| Formula | Symmetry | System | Method | Remark | Result |
|---|---|---|---|---|---|
| alpha-Al₂O₃ | - | -3.6% biaxial strain in (0001), no Poisson relaxation | GLLB-SC | - | hole effective mass mh* harmonically averaged over directions 1.272 m_0 |
| Mg₄S₂SeTe | P3m1, No. 156 | - | HSE06 | - | computed bandgap energy 2.3 eV |
| Pb3F5I | Cmc21 | +3.6% shear strain between [010] and [100] | HSE06@PBE | - | computed min. direct gap 4.299 eV |
| In₃AuSn | Cm, No. 8 | fixed In₃CuSn cell | LDA | - | near-Fermi-level density of states (DOS, window half-width ≈ 0.2 eV) 0.349 states/eV per atom |
| MoS2 | - | sheet, +1% biaxial strain in its plane | PBE | - | wavenumber of the lowest-lying optical phonon at the Brillouin zone centre (negative if imaginary) 273.5 1/cm |
| ordered TiS₀.₅Te₁.₅ | P3m1, No. 156 | fixed Mo₂STe₃ cell | rev-vdW-DF2 | - | mean nearest-neighbour distance 2.639 Å; ⟨d⟩ from the Ti site to its 6 NNs 2.673 Å |
| Ga₂Al₄As₃Sb₃ | Cm, No. 8 | +0.75% (100) biaxial strain | PBEsol | doubtful | hole effective mass mh* harmonically averaged over directions 0.128 m_0 |
| W₂CoNi | P4/mmm, No. 123 | - | PET-OMat-S (machine-learned potential) | not the ground state | volume 13 A^3/atom |
| SrMn₂O₄ | C2/c, No. 15 | - | PET-OMat-S (machine-learned potential) | without LO-TO splitting | highest phonon wavenumber at q = 0 (without LO–TO splitting) 606 1/cm |
| CaMgSi₂O₆ diopside | - | under uniaxial strain of +1.5% in the [010] direction | PET-OMat-S (machine-learned potential) | - | strain energy per atom 1.023 meV atom⁻¹; uniaxial normal stress (compression negative) 1.927 GPa |
| FeMo₂ | P-3m1, No. 164 | P-3m1 ordering, 67% unlike pairs | vdW-DF-cx | - | formation enthalpy 0.1 eV atom⁻¹ |
| In2Al | I4/mmm | - | PBE | - | volume 24 A^3/atom |
| ordered Sn₀.₅Si₀.₅O₂ | Cmmm, No. 65 | -1.6% (100) biaxial strain | LDA | - | volume 9 A^3/atom |
| ZnGeH₆ | Imma, No. 74 | - | PBE | doubtful: the gap is so narrow that the bands may be crossed or inverted | computed min. direct gap 1.656 eV |
| Hf4ZrN5 | I4/mmm | +2% biaxial strain in the (001) plane | PBEsol | - | volume 12 A^3/atom |
| Si₃C₅ | - | sheet | r2SCAN | doubtful | CBM depth below vacuum 4.1 eV |
| Ta₃V | P2/m, No. 10 | +1.6% biaxial strain in (001), no Poisson relaxation | PBEsol | - | near-Fermi-level density of states (DOS, window half-width ≈ 0.2 eV) 1.508 states/eV per atom; strain energy per atom 11.50 meV atom⁻¹; direction-averaged in-plane stress σip (positive for tension) 6.585 GPa |
| HfVO₄ | Cmmm, No. 65 | - | LAK | - | largest on-site spin moment 1.024 μB |
| WTi₃Si₂Ge₂ | Pm, No. 6 | -1.2% (001) biaxial strain | PBEsol | doubtful: the average over energy may be far from the value at the Fermi level itself, and can even change the other way | near-Fermi-level density of states (DOS, window half-width ≈ 0.2 eV) 0.492 states/eV per atom |
| HfZr₆CN₆ | Cm, No. 8 | +0.75% (100) biaxial strain | PET-MAD-S 1.6 (machine-learned potential) | - | strain energy per atom 2.027 meV atom⁻¹; direction-averaged in-plane stress σip (positive for tension) 3.505 GPa |
| ZnSn3O4 | I4mm | +1% uniaxial strain along [001] | r2SCAN+D3(BJ) | - | volume 17 A^3/atom |
| ScCu₂AlO₄ | P-3m1, No. 164 | - | MACE-MPA-0 (machine-learned potential) | without LO-TO splitting | highest phonon wavenumber at q = 0 (without LO–TO splitting) 727 1/cm |
| In2GaAl4N7 | Imm2 | - | PET-OMAD-S (machine-learned potential) | - | formation enthalpy -0.9 eV atom⁻¹ |
| PbLa₂ZrO₆ | P2₁/c, No. 14 | - | PBEsol | - | electron band mass 0.71 m_0 |